Calculated properties

compound & symmetry & system & method & remark & result \\
\hline
fluorinated α-Al2O3(0001), with 10.2 F per nm² & - & ligand transfer F* + SiCl3(CH3) → Cl* + SiFCl2(CH3), which hands Cl to a top Al atom (originally bonded to 2 O and 2 F), 1.37 nm² cell & HSE06-D3(BJ)//r2SCAN+rVV10 & not checked against measurements; the starting site has a lower form & lowest bound-state energy found, referenced to the separated reactants -1.07 eV; energy of the separated products relative to the most strongly bound state found 0.73 eV \\
Al(N(CH3)2)I adsorbed on Al-terminated D023-ZrAl3(110) & - & - & rev-vdW-DF2 & this method missed its lab check & formation energy with Al(s), CH4(g), NH3(g), HI(g) and H2(g) as reference species -1.45 eV \\
monoclinic HfO2 & P21/c & La on Hf's site, charge +2, spin 3/2, about C1 symmetry, nucleus: O with 1 O at 2.09 Å and 4 Hf at 2.20 to 2.45 Å, 8.04 Å from the atom with the most spin & HSE06 & a lower, rearranged state exists & local p-channel spin population (PAW-sphere projection) 0.389 electrons \\
Be-Ge co-doped wurtzite AlN with 12.5% Be and 12.5% Ge on the cation sites & - & zero external stress, single Al36Be6Ge6N48 SQS cell, concerted ferroelectric switching via layered hexagonal geometry & r2SCAN+rVV10 & - & volume per cation site at the transition state 19.23 Å³; transition-state c/a ratio 1.312; theoretical VBM–CBM gap (at the transition state) 2.39 eV \\
ruthenium & P6_3/mmc & Cu randomly substituted for Ru, 3.1 for every 100 atomic sites of the perfect crystal & PBEsol & - & typical spacing from one copper atom to the closest other copper atom 3.70 Å; typical separation of Cu from its nearest Ru neighbour 2.62 Å; typical spacing from one ruthenium atom to the closest other ruthenium atom 2.61 Å \\
amorphous In-Ga mixed oxide with a molar In-to-Ga ratio of 1:5 & - & In atom (bonded to 5 O; 3.80 Å from the defect) at interstitial H (charge -1; as H on metal; nearest metals In at 1.8 Å, Ga at 2.5 Å, Ga at 2.7 Å, Ga at 2.9 Å and Ga at 3.0 Å) & LAK on r2SCAN geometries & such values missed their lab check, which had only other elements; a learned potential made the glass; usually not the lowest form at this charge & ¹¹⁵In nuclear quadrupole coupling constant (C_Q) 298 MHz \\
zinc-blende gallium arsenide & F-43m & As_Ga–Te_As, charge 0, spin 1/2, about C3v symmetry, nucleus: As with 3 Ga at 2.44 to 2.45 Å and 1 As at 2.51 Å, 2.51 Å from the atom with the most spin, mean of 3 alike & r2SCAN on HSE06 geometries & - & ⁷⁵As NQCC 54.3 MHz; net unpaired spin inside the atomic Voronoi polyhedron 0.105 electrons \\
zinc-blende CdTe & F-43m & As on Te's site next to As on Te's site, charge +2, atom: Cd with 1 As at 2.63 Å and 3 Te at 2.73 to 3.23 Å, 2.6 Å from the defect & r2SCAN & - & ground-state q_Bader(Cd) 0.56 e; Cd Bader charge variation ΔQ with respect to the perfect lattice -0.04 e \\
scandium and phosphorus co-doped tetragonal-phase Hf0.5Zr0.5O2 (P42/nmc), at 9.38% and 9.38% of cation sites, respectively & - & σ = 0, single SQS configuration, Hf13Zr13Sc3P3O64 & LDA & not checked against measurements; the tetragonal cell is distorted, and is tetragonal only on average; the cell is held, and may deform if free & ⟨ε∞⟩ 5.08 \\
clean W(110) & - & surface W atom (bonded to 10 W, and to Cl and In of the adsorbate; 0.1 Å above the adsorbate-free surface's top heavy atom) beside reacted InCl3 (split into In (on W) and 3 × Cl (on W)), coverage 0.88 × 10¹⁴ cm⁻² & r2SCAN on r2SCAN+rVV10 geometries & other products may be lower & ground-state partial charge on W from Bader analysis 0.17 e; Bader charge on W in the core-hole state, including the charge of the hole -0.41 e \\
Ti substitution for Ni at the Σ11 (113)[1-10] symmetric tilt GB in fluorite NiSi2 & - & Ni substitutional site, 1.3 Å off the boundary plane, 1 solute/0.72 nm² & r2SCAN & not checked against measurements & segregation energy from its most stable form, off the lattice sites beside an empty Ni site, in bulk NiSi2 (negative if bound) -0.95 eV \\
near-interface Si vacancy at SiO2 on Si(001) (model 3) & - & site with 4 bonded Si neighbours, 2.1 Å into Si from interface 1 & HISS & one site in one model; the defect moves or rebonds away from this site; includes a wider rearrangement of the stack; its rebonding leaves an atom further out short of a bond; the same calculation in HSE06 missed its lab check & effective correlation energy U_eff at charge state +1 0.79 eV; effective correlation energy U_eff at charge state 0 0.12 eV; effective correlation energy U_eff at charge state -1 1.07 eV \\
HBr on a suspended single layer of MoSe2 & - & molecularly adsorbed at 0.66 per nm² & r2SCAN+rVV10 & - & smallest H-acceptor separation among adsorbate-donated Br-H···Se hydrogen bonds 2.53 Å; largest change in Br–H bond distance upon adsorption 0.013 Å \\
aqueous cleavage of the Si-C bond of Si(OH)2-CH2 in the ring Si(OH)2CH2(SiH2CH2) (a cluster model of SiC or SiCO) by F⁻ & - & associative attack at 1 molar etchant, with 3 more water molecules included explicitly & ωB97M-V/C-PCM//B3LYP-D4 & this method missed its lab check; the change with temperature is unreliable & log10 of the reaction rate per bond in 1/s from the Eyring equation at 80 °C with 1 M etchant 1.6 \\
bare β-Si3N4 (10-10) surface & - & O atom (in C2H3O2; bonded to C, and to Si of the surface; one of 2 alike) of reacted acetic acid (split into C2H3O2 (on Si) and H (on N)), coverage 0.76 × 10¹⁴ cm⁻² & PBEsol ΔSCF on r2SCAN+rVV10 geometries & not checked against measurements; other products may be lower; less sure, as electrons probably drifted into a level that the hole pulls down & O 1s core-electron binding energy shift (ΔCEBE) relative to O bound to C in an isolated AcOH molecule 2.00 eV \\
carbon on the oxygen site near the interface of a-HfO2 on a-InGaZnO4 & - & d_int = 1.0 Å (in a-InGaZnO4, from interface #2) & HSE06 & one site in one model; one charge is only metastable; the glass itself may hold the carrier; includes a wider rearrangement of the stack; this method missed its lab check & thermodynamic transition level ε(+6/+5) relative to the valence band maximum of amorphous InGaZnO4 3.46 eV; thermodynamic transition level ε(+6/+4) relative to the valence band maximum of amorphous InGaZnO4 2.81 eV; thermodynamic transition level ε(+3/+2) relative to the valence band maximum of amorphous InGaZnO4 2.76 eV; thermodynamic transition level ε(+2/+1) relative to the valence band maximum of amorphous InGaZnO4 3.19 eV; thermodynamic transition level ε(+1/0) relative to the valence band maximum of amorphous InGaZnO4 2.97 eV \\
ZnTe (F-43m) with Cl on 6.25% of the Te sites (1.1×10²¹ cm⁻³) & - & periodic array of neutral dopants, at the undoped r2SCAN+rVV10 lattice, no spin-orbit coupling & LAK on r2SCAN geometries & not checked against measurements & conduction valley offset ΔEL from the band edge (undoped host) 0.256 eV; change with doping in the height of the L valley above the conduction band edge 0.324 eV \\
beta-gallium oxide & - & S_O–V_Ga, Ga site with 4 O neighbours at a mean 1.84 Å and O site with 3 Ga neighbours at a mean 1.91 Å, magnetic moment 0 μ_B at q = -1 and 1 μ_B at q = -2, metastable configuration at q = -1 & r2SCAN & the same atoms are lower as another defect; one charge is never the lowest (negative U) & configuration-coordinate difference ΔQ between the q = -1 and q = -2 equilibrium geometries 4.74 amu^½ Å; largest atomic displacement between the -1 and -2 charge states 0.74 Å \\
IrCl(CO)3* → IrCl(CO)2* + CO* on Ir(111) precovered with 7.8 Si atoms/nm² & - & slab area 1.03 × 10⁻¹⁴ cm² per cell & harmonic transition-state theory on optB88-vdW//rev-vdW-DF2 & the same calculation in rev-vdW-DF2 missed its lab check on clean surfaces' barriers; a bond is so stretched that an adsorbate may be little more than its pieces; it may split as it lands; the barrier may be far too high, as the path may not begin at the reactant's lowest pose; only an estimate, as no saddle converged; may be too fast, as any rise to the separated fragments isn't counted & base-10 logarithm of the forward reaction rate constant in s⁻¹ at 200 °C 6.2; base-10 logarithm of the forward reaction rate constant in s⁻¹ at 300 °C 7.4; base-10 logarithm of the forward reaction rate constant in s⁻¹ at 400 °C 8.3 \\
subsurface nitrogen occupying an interstitial position in Mo(100) & - & 1.3 N nm⁻², minimum-energy site for 2.15 Å ≤ depth ≤ 4.3 Å & rev-vdW-DF2 & this method missed its lab check on pure metals & absorption energy of N relative to NH3(g) − 3/2 H2(g) (negative = exothermic) 0.96 eV \\
Co(iPr-dad)2 adsorbed on Co/Si-terminated CoSi(100) precovered with 3.8 I per nm² & - & 1.56 nm² cell, iPr-dad: 1,4-diisopropyl-1,4-diazabutadiene & rev-vdW-DF2 & this method missed its lab check on clean surfaces; the search may have missed a lower arrangement of the layer; it binds differently on the clean surface & ΔΔE_ads vs. clean surface (positive = weaker binding) -0.17 eV \\
a shorted capacitor of polar (Pca21) ZrO2 (111) between Ru(0001) electrodes & - & 6 cation planes thick, hcp Ru strained to fit the film, abrupt single-domain model, polarization counted from cubic fluorite, with 1 O removed for each outermost cation at its top interface, polarized toward the top interface & PBEsol on r2SCAN+rVV10 geometries & the same calculation in HSE06 missed its lab check & electron Schottky barrier height with polarization pointing away from the interface 1.28 eV; Schottky barrier for electrons ΦBn (P toward the contact) 1.01 eV; φBp at the interface where P points from the electrode into the film 2.52 eV; p-type SBH (polarization into the interface) 2.79 eV \\
bilayer of α-In2Se3-type Al2Se3 (fourfold side down) in AbBcA BaAcB stacking & - & bottom-up stacking notation, uppercase anions & LDA & not checked against measurements; rough, as the gap is nearly or fully closed & vdW gap d_vdW (atomic plane to atomic plane) 3.163 Å; Δφ (electrostatic potential in vacuum, above minus below) -3257.6 mV; interlayer shear frequency ωS in the rigid-layer model 13.7 cm⁻¹; interlayer breathing mode frequency in the rigid-layer approximation 25.7 cm⁻¹ \\
Co on 1L 1T-PtS2 (one adsorbed atom) & - & - & transition-state theory on PBEsol with r2SCAN+rVV10's prefactor & the same calculation in r2SCAN+rVV10 missed its lab check on barriers & jump rate per path along the easiest diffusion direction at 25 °C 9.6e+06 s⁻¹; jump rate per path along the easiest diffusion direction at 100 °C 1.3e+08 s⁻¹; jump rate per path along the easiest diffusion direction at 250 °C 2.7e+09 s⁻¹; jump rate per path along the easiest diffusion direction at 400 °C 1.4e+10 s⁻¹ \\
antipolar orthorhombic (Pbca) ZrO2 with Gd on 12.5% of the cation sites and compensating vacancies on 3.12% of the O sites & - & clamped to the polar phase's (001) plane at 0% biaxial strain, in its own lowest orientation, one quasi-random Zr28Gd4O62 cell & r2SCAN+rVV10 & not checked against measurements & minimum pseudocubic lattice parameter 5.110 Å; intermediate pseudocubic lattice parameter 5.144 Å; maximum pseudocubic lattice parameter 5.293 Å \\
WCl5 adsorbed on Cl-terminated Si(111), with one Cl on each top Si atom & - & molecularly adsorbed at 0.87 per nm² & r2SCAN+rVV10 & - & surface deformation energy 0.00 eV; energy cost of distorting the adsorbate from its free geometry to its adsorbed geometry 0.00 eV; interaction energy between the deformed adsorbate and the deformed surface -0.37 eV; nonlocal correlation contribution to the adsorption energy (dispersion) -0.28 eV; zero-point vibrational energy difference upon adsorption 0.01 eV; highest-frequency harmonic mode of the adsorbate 419 cm⁻¹ \\
Ta_Ir at the Σ5 (310)[001] STGB of CsCl-type IrAl & - & 0.85 nm² per solute atom & RPBE & not checked against measurements & free-surface minus interface segregation energy per solute atom (Rice-Wang, negative = embrittling), with the most stable site on either fracture surface 0.21 eV \\
bilayer of GaSe-type Ga2SSe (S-Ga-Ga-Se from the bottom) sliding from AbbA BccB to AbbA CaaC stacking & - & bottom-up stacking notation, uppercase anions & LDA & not checked against measurements; the LDA lacks long-range dispersion & interlayer binding energy (in AbbA BccB stacking) 8.81 meV/Å² \\
amorphous In-Ga-Zn oxide (In:Ga:Zn = 2:1:3) & - & O atom (bonded to 1 In, 1 Ga and 2 Zn; 2.80 Å from the defect) at an O vacancy (charge +2; the missing O was bonded to 2 Ga and 1 Zn; nearest metals Ga at 1.4 Å, Zn at 2.2 Å, Ga at 2.5 Å, Zn at 2.7 Å and Zn at 2.8 Å) & r2SCAN & such values missed their lab check; a learned potential made the glass; includes a lasting rearrangement of the glass & ¹⁷O C_Q -3.29 MHz; EFG asymmetry parameter η 0.31 \\
4H-SiC & P63mc & Ga on Si's site next to a vacancy of Si, on the hexagonal site of Si and the hexagonal site of Si, net spin 1 μB at charge 0 and 2 μB at charge -1, in a metastable form at charge -1 & HISS & the same atoms are lower as another defect; may be a broken-symmetry spin state; the spin is unsure; the pair isn't bound at some charges; this method missed its lab check & acceptor ionization energy (−1/0) 0.84 eV; acceptor level (−1/0) below Ec 2.84 eV \\
lone Mn adatom on stepped Hf(0001) at the B step (triangular microfacet) & - & - & transition-state theory on r2SCAN+rVV10 with PBEsol's prefactor & this method missed its lab check on barriers; functionals disagree on its spin; the slab's magnetism may be an artefact; the prefactor is assumed, and may be tenfold off & Γex per path for step descent at 25 °C 34 s⁻¹; Γex per path for step descent at 100 °C 4800 s⁻¹; Γex per path for step descent at 250 °C 1.4e+06 s⁻¹; Γex per path for step descent at 400 °C 3.1e+07 s⁻¹ \\
t-phase Hf0.25Zr0.75O2 (P42/nmc) with 3.12% Ca (cation-site basis) and 1.56% compensating O vacancies (O-site basis) & - & σ = 0, single SQS configuration, Zr24Hf7CaO63 & r2SCAN+rVV10 & - & average QTAIM atomic charge of Zr 2.69 e \\